DFT results

According to rev-vdW-DF2//r²SCAN+rVV10, Ru(EtCp)2 adsorbed on bare monoclinic HfO2(-111) (molecular adsorption, coverage 0.76 nm⁻²) (remark: not checked against measurements) has an adsorption energy (negative if bound) of -0.95 eV.
According to RPBE//rev-vdW-DF2, the reaction cyclo[C(CHC)CH(O)CHCCCH]* → cyclo[C(CH)CH(O)CHCCCH]* + C* on Ru(10-11) (remark: not checked against measurements) has a reaction energy (each species adsorbed separately) of -0.23 eV.
At the PBEsol on HSE06 geometries level, B_Si in quartz (SiO2) (P3_221, trigonal) (+1 charge state, S = 1, near-C2 symmetry) (remark: a lower, rearranged state exists; HSE06, which gave the structure, may spread the hole too far) shows a net spin on all the B atoms of -0.02 electrons, a net spin on all the O atoms of 2.03 electrons and a net spin on all the Si atoms of -0.01 electrons.
At the scalar-relativistic r²SCAN level, the Be + B system (two neutral atoms in free space) (lowest electronic state found, unrestricted calculation) shows a net number of unpaired spins (0.6 Å apart) of 1, a net number of unpaired spins (0.7 Å apart) of 1, a net number of unpaired spins (0.8 Å apart) of 1, a net number of unpaired spins (0.9 Å apart) of 1, a net number of unpaired spins (1 Å apart) of 1 and a net number of unpaired spins (1.1 Å apart) of 3.
According to transition-state theory on r²SCAN+rVV10 (no better than guessing on published processes), the initial uptake of tetrakis(tert-butoxo)hafnium with no inhibitor on bare Cu(111) versus amorphous HfO2 with 6.7 OH per nm² (precursor at 10 Pa) (remark: this method missed its lab check on sticking probabilities; first steps on ideal surfaces, not a film's selectivity; one patch of a glass that a learned potential made; this approach missed its lab check on selectivity) has a log10 of the uptake rate on Cu(111) over that on HfO2 (150 °C) of 0.0 and a log10 of the uptake rate on Cu(111) over that on HfO2 (250 °C) of -1.0.
At the HSE06 ΔSCF on r²SCAN geometries level, an O atom (neighbours Ga at 1.87 Å (which has 4 O), In at 2.17 Å (5 O), In at 2.17 Å (5 O); 2.91 Å from the defect) at an O vacancy (charge +2; the missing O was bonded to 1 In, 1 Ga and 2 Zn; nearest metals Zn at 2.3 Å, In at 2.7 Å, Zn at 2.7 Å, Ga at 2.9 Å and Ga at 3.3 Å) in a-In–Ga–Zn–O with cation ratio In:Ga:Zn = 3:1:2 (remark: not checked against measurements; a learned potential made the glass; without the cell's charged background, about 0.2 eV higher per unit of positive charge) shows a core-level O 1s binding-energy shift (relative to its element's mean in the defect-free film) of 0.26 eV.
At the harmonic transition-state theory on RPBE//rev-vdW-DF2 level, the Rh(PF3)3* fragmentation step giving Rh(PF3)2* + PF3* on an Rh(111) slab (remark: a bond is so stretched that an adsorbate may be little more than its pieces; the path may not begin at the reactant's pose; no saddle, as the path falls straight to the products) shows a log10 of the forward rate constant in s⁻¹ (200 °C) of 13.0, a log10 of the forward rate constant in s⁻¹ (300 °C) of 13.1 and a log10 of the forward rate constant in s⁻¹ (400 °C) of 13.1.
At the r²SCAN+rVV10 level, a Sb atom (bonded to 3 C, and to 3 Cu of the surface) of intact adsorbed SbMe3 on bare Cu(111) (coverage 1.14 per nm²) shows a bond length Sb-C of 2.15 Å, a shortest bond length Sb-Cu (to the surface) of 2.72 Å, a longest bond length Sb-Cu (to the surface) of 2.76 Å and a height above the adsorbate-free surface's top heavy atom of 2.3 Å.